DFT results

| crystal | space group | system | functional | remark | result |
|---|---|---|---|---|---|
| Ga3BNAs3 | Cm, no. 8 | - | HSE06 hybrid DFT | - | computed bandgap energy 0.0 eV |
| Ga4Al3P7 | R3, no. 146 | O incorporated on the P sublattice (site 3 of 3), 1 in 21 | r²SCAN+rVV10 | - | computed largest eigenvalue gap in the neighborhood of the Fermi level 1.158 eV; computed occupied-unoccupied gap 0.000 eV |
| Au3Ag6In2 | C2/m, no. 12 | (100) surface, 8.7 Å film | HSE06 hybrid DFT | doubtful | electronic DOS in a window of about ±0.2 eV centered on the Fermi energy 0.214 states/eV per atom |
| Zn2GeSi2O8 | P-1, no. 2 | - | r2SCAN meta-GGA | - | a-axis length 2.944 angstrom; cell parameter along the b axis 6.473 angstrom; unit-cell edge length c 7.759 angstrom |
| RuRhZnSn | F-43m, no. 216 | (110) surface, 4.4 Å film | HISS+SOC | - | electronic DOS in a window of about ±0.2 eV centered on the Fermi energy 0.438 states/eV per atom |
| Hg2Zn5Se2Te5 | P1, no. 1 | Bi incorporated on the Hg sublattice (next to 4 Te), 1 in 4 | r2SCAN meta-GGA | - | computed largest eigenvalue gap in the neighborhood of the Fermi level 0.663 eV; computed occupied-unoccupied gap 0.000 eV |
| lanthanum scandate (LaScO3) | P-6m2, no. 187 | (11-20) surface, 8.9 Å film | DFT-LDA | doubtful: it includes the strain energy of another functional's geometry | γ_surf 1.8 J/m2 |
| Zr3Cr2N5 | C2/m, no. 12 | - | HSE06 hybrid DFT | doubtful: it includes the strain energy of another functional's geometry | formation energy -1.3 eV atom⁻¹ |
| YGe2TaO8 | I-4, no. 82 | neutral Ge vacancy (site 2 of 2), 24-atom cell, from the pure elements | vdW-DF-cx | doubtful: it includes the strain energy of another functional's geometry | E_form 10.3 eV |
| Ti2Pd2GaSb | I-42d | (110) surface, 8.5 Å film | GGA-PBEsol | - | γ_surf 1.8 J/m2 |
| Nb2B3 | Cmcm, no. 63 | (001) surface, 9.3 Å film | optPBE-vdW | - | work function Φ 4.4 eV |
| BaMgAgGa | R3m | (11-20) surface, 4.7 Å film | GGA-PBEsol | - | computed bandgap energy 0.0 eV |